| compound | system | theory | remark | C-N bond length in the transition state (breaking bond) [Å] | abs(ν$_{imag}$) at the TS, rigid slab [1/cm] | total net Bader charge of the adsorbed species in the TS geometry [e] | ΔZPE‡ (forward) [eV] |
|---|---|---|---|---|---|---|---|
| the reaction CH3CHCH2N(CH3)CH3* → CH3CHCH2* + N(CH3)2* on Al/Cu-terminated θ-CuAl2(101) | - | rev-vdW-DF2 | - | 2.23 | 298 | -0.67 | -0.14 |
| surface reaction CH$_3$N(CH$_3$)CH$_2$CH$_2$N(CH$_2$)CH$_2$_ads → CH$_3$N(CH$_3$)CH$_2$CH$_2$NCH$_2$_ads + CH$_2$_ads at the Co/Si-terminated (110) surface of CoSi$_2$ | - | rev-vdW-DF2 | - | 2.07 | 428 | -1.36 | -0.09 |
| surface reaction CH$_2$N_ads → CH$_2$_ads + N_ads on RuAl(110), Al/Ru termination | - | rev-vdW-DF2 | - | 1.92 | 415 | -1.44 | -0.13 |
| HCN(ads) → CH(ads) + N(ads) on tetragonal WSi$_2$(112) (Si termination, Si precoverage 14.5 nm⁻²) | lateral cell area: 1.24 nm² | rev-vdW-DF2 | the surface itself rearranges; the search may have missed a lower arrangement of the layer | 2.08 | 310 | -3.11 | -0.07 |